Computed values

Compound  Symmetry  Method  Formation energy [eV per atom]
Zn3HgSe4  #8  r2SCAN  -0.67